formula  system  functional  remark  CTL (+1/0) referenced to the valence band edge, cell volume changed hydrostatically by -1.5% [eV]  CTL (+1/0) referenced to the valence band edge, cell volume changed hydrostatically by +1.5% [eV]  (+1/0) charge transition level above the VBM at -2% biaxial strain in the (001) plane [eV]  ε(+1/0) − E_VBM for the lowest-energy orientation under [100] uniaxial stress at -1% strain [eV]  ε(+1/0) − E_VBM for the lowest-energy orientation under [100] uniaxial stress at +1% strain [eV]
low quartz (silicon dioxide)  Ga–Na complex (Ga_Si–Naᵢ), in its lowest form at each charge  DFT-HSE06  the supercell may bias an open shell's anisotropy; not checked against measurements  0.502  0.464  0.568  0.529  0.452